Calculated properties

At the rSCAN level, SiC in P-6m2 (remark: doubtful: it includes the strain energy of another functional's geometry) shows a total-energy difference E − E_R3m of 1474 meV per atom.